Relaxed structures from a DFT study of interstitial Fe inside the layer in free-standing monolayer 1T-PtSe2

They can include metastable forms and reference structures, such as a clean host or a free molecule. Learned potentials proposed many of the starting structures, and made any amorphous part.

A slab (FePt25Se50, charge -2, net moment 4 μB), relaxed in rev-vdW-DF2:
76
Lattice="18.5935 0 0 -9.2967 16.1024 0 0 0 19" pbc="T T F"
Se 2.082 1.202 8.04
Se 16.492 1.224 8.002
Se 9.306 13.67 8
Pt 9.274 16.089 7.966
Se 5.593 1.08 8.241
Se 9.29 1.083 8.24
Se 12.99 1.088 8.222
Se 3.731 4.303 8.242
Se 7.436 4.293 8.246
Se 11.146 4.297 8.244
Se 14.872 4.304 8.244
Se -1.864 7.506 8.239
Se 1.863 7.502 8.238
Se 5.583 7.504 8.239
Se 9.295 7.504 8.243
Se 13.006 7.509 8.242
Se -3.729 10.735 8.239
Se -0.001 10.734 8.219
Se 3.729 10.729 8.222
Se 7.438 10.706 8.222
Se 11.163 10.728 8.243
Se -1.868 13.965 8.237
Se 1.86 13.968 8.222
Se 5.597 13.967 8.221
Se -0.001 4.276 8.26
Se -5.594 13.964 8.259
Pt 14.877 0.009 9.533
Pt 1.859 9.664 9.549
Pt 0.002 12.881 9.549
Pt 3.721 12.884 9.54
Pt 7.447 12.88 9.533
Pt 3.718 0.005 9.57
Pt 1.864 3.217 9.571
Pt 5.577 3.22 9.573
Pt 9.293 3.221 9.575
Pt 13.012 3.223 9.562
Pt 16.719 3.219 9.56
Pt -3.718 6.445 9.576
Pt -0.001 6.44 9.568
Pt 3.716 6.442 9.576
Pt 7.436 6.438 9.574
Pt 11.155 6.44 9.576
Pt -5.575 9.661 9.576
Pt -1.856 9.663 9.557
Pt 5.576 9.662 9.563
Pt 9.297 9.657 9.561
Pt -3.72 12.882 9.567
Pt 11.147 12.87 9.559
Pt -1.859 16.1 9.576
Pt 1.859 16.101 9.564
Fe 0.052 0.032 10.391
Se 3.717 2.145 10.888
Se 7.436 2.141 10.9
Se 11.159 2.139 10.89
Se 14.871 2.137 10.87
Se -1.852 5.401 10.92
Se 1.849 5.394 10.914
Se 5.572 5.369 10.9
Se 9.296 5.367 10.904
Se 13.022 5.366 10.9
Se -3.703 8.598 10.902
Se 0.003 8.595 10.882
Se 3.705 8.603 10.896
Se 7.432 8.594 10.89
Se 11.158 8.595 10.899
Se -5.546 11.799 10.919
Se -1.852 11.808 10.881
Se 1.864 11.811 10.869
Se 5.557 11.817 10.885
Se 9.286 11.811 10.868
Se -3.701 15.006 10.913
Se 0.006 15.009 10.896
Se 3.715 15.006 10.886
Se 7.34 14.972 10.949
Se -0.016 2.332 11.034
Se -7.287 14.923 11.031
